When the dissociation of adsorbed NiHCl into adsorbed NiCl and H on Ni(111) is calculated with harmonic transition-state theory on optB88-vdW//rev-vdW-DF2 (remark: the same calculation in rev-vdW-DF2 missed its lab check on barriers), the log10(kf/s⁻¹) at 200 °C is 10.8, the log10(kf/s⁻¹) at 300 °C is 11.2, the log10(kf/s⁻¹) at 400 °C is 11.5 and the log10 of the backward rate constant in site⁻¹ s⁻¹ at 300 °C and unit coverages is 12.5. We ran ωB97M-V/SMD//B3LYP-D4 on aqueous-phase scission of the silicon–germanium bond in SiH(GeH₃)(OH)-GeH₃ (a molecular model for SiGe) by the HF₂⁻ ion (3 extra explicit H2O, [etchant] = 1 M, associative pathway) (remark: this method missed its lab check; in ωB97M-V/SMD it lies below a neighboring minimum, so is no barrier from that side) and found that its TS4 Gibbs energy ΔG referenced to the separate reactants at 25 °C (transfer of hydrogen) is 25.4 kJ/mol. When Ti substituting for Si at the C-core basal-plane 30° Shockley partial in hexagonal SiC [P6₃mc] (4H polytype, Burgers vector 1/3⟨1-100⟩, line along ⟨11-20⟩, glide plane (0001), core structure: glide set, with its core atoms paired along the line, one defect per 12.3 Å of line) is calculated with HSE06 on r2SCAN geometries (remark: not checked against measurements), the most stable charge state at the dislocation core with the Fermi level at mid-gap is 0.00 e, the stable q (bulk site, EF − EV = Eg/2) is 0.00 e and the ε(0/-1) − E_VBM in the bulk is 3.00 eV. We ran rev-vdW-DF2//r2SCAN+rVV10 on the reaction AlMe2(OiPr) → AlC4H10O* + CH3* (AlMe2(OiPr) = isopropoxodimethylaluminium) at a full inhibitor layer of butanethiol (bound by BuSH → C4H9* + S* + ½ H2; 2.7 per nm²), less one molecule per cell, on bare W(110) surface (surface cell area 1.48 nm²) (remark: not checked against measurements) and found that its energy of the transition state with respect to the separated reactants is -1.83 eV, its transition-state energy relative to the adsorbed state is 0.23 eV, its increase in TS energy caused by the inhibitor, relative to the uninhibited surface, each at its best site is 0.72 eV and its reaction energy from the separated reactants to the adsorbed products is -2.11 eV. When a Ga atom (neighbours O at 1.82, 1.87, 1.92 and 2.06 Å; H at 1.71 Å; nearest metal Zn at 2.92 Å; 1.71 Å from the defect) at interstitial H (charge -1; as H on metal; nearest metals Ga at 1.7 Å, Zn at 1.8 Å, Ga at 2.2 Å, Ga at 2.6 Å and In at 3.5 Å) in amorphous In-Ga-Zn oxide (In:Ga:Zn = 1:3:6) is calculated with r²SCAN (remark: not checked against measurements; a learned potential made the glass; usually not the lowest form at this charge; without the cell's charged background, about 0.2 eV higher per unit of positive charge; with the core hole its sign may differ), the Ga 1s XPS binding energy shift (initial-state approximation) referenced to the mean of all Ga sites in the defect-free film is -0.19 eV and the initial-state Ga 1s core-level shift (CLS) from the same atom's binding energy in the pristine structure is -0.14 eV. When SiMe3F adsorbed on fluorinated monoclinic HfO2(-111), with 18.3 F per nm² (not dissociated, surface concentration 0.76E14 cm-2) is calculated with r2SCAN+rVV10 (remark: the surface is metastable, as it has a lower form; a bond of the surface opens), the length of the shortest adsorbate-to-surface F-Hf bond is 2.22 Å, the largest Si-F bond length change, adsorbed minus free molecule is 0.088 Å and the largest Si-C bond length change, adsorbed minus free molecule is -0.015 Å. We ran r2SCAN+rVV10 on wurtzite GaN with Ca on 4.17% of the cation sites and Si on 4.17% of the cation sites (stress-free, one quasi-random Ga44Ca2Si2N48 cell, single domain) (remark: this method missed its lab check) and found that its piezoelectric modulus d33 is 3.0 pm/V, its piezoelectric modulus d31 is -1.6 pm/V, its piezoelectric modulus d15 is -3.6 pm/V and its d33,f with in-plane substrate clamping, along c is 2.16 pm/V. When the gas-phase dissociative ionization e⁻ + SnH2(iPr) → SnH2 + iPr⁺ + 2 e⁻ is calculated with ωB97M-V//ωB97X-D3(BJ) (remark: not checked against measurements), the thermodynamic threshold (T = 0 K) is 8.63 eV. We ran detailed balance with unit sticking on optB88-vdW//rev-vdW-DF2 on CH3CH2I adsorbed on Cu(111) (remark: the same calculation in rev-vdW-DF2 missed its lab check on binding energies) and found that its log10 k_des (s⁻¹) at 200 °C is 8.9, its log10 k_des (s⁻¹) at 300 °C is 10.1 and its log10 k_des (s⁻¹) at 400 °C is 10.9. We ran RPBE on r2SCAN geometries on a recoiling N atom in AlN [P63mc] (wurtzite structure, bonded to 4 Al, 192-atom cell at 0 K, kicked about 3° off [11-20], 38° from pointing at a bonded neighbour, on a line that passes 0.2 Å from the N atom 3.1 Å ahead, one trajectory after a recoil of 20.6 eV) (remark: not checked against measurements) and found that its E_stored (relaxed defect configuration) is 8.81 eV. We ran ωB97M-V//ωB97X-D3(BJ) on the product complex of the gas-phase ligand exchange MoCp2Cl2 + AlH3 → MoHCp2Cl + AlH2Cl (singlet spin state) (remark: not checked against measurements) and found that its ΔH(298 K) relative to separated reactants is -238.3 kJ/mol. We ran B2GP-PLYP-D3(BJ)//ωB97X-D3(BJ) on gaseous Mg(SH)2 (name: bis(sulfanyl)magnesium) (remark: not checked against measurements) and found that its IE_v is 9.61 eV, its IE_ad is 9.26 eV, its EA_vert is 0.31 eV, its EA_ad is 0.90 eV and its vertical detachment energy of the anion is 1.58 eV.